Crystal & Space group & Theory & Mean plasma frequency [eV] \\
\hline
HfMoTe2S2 & P3m1 & r²SCAN, from the Fermi surface & 0.36 \\
ScTi3S6 & P1 & PBE, from the Fermi surface & 2.30 \\
ThCCl & C2/m & r²SCAN+rVV10, from the Fermi surface & 3.01 \\
bcc Ca & - & r²SCAN, from the Fermi surface & 4.79 \\
La2PtSi2 & C2/m & r²SCAN, from the Fermi surface & 1.90 \\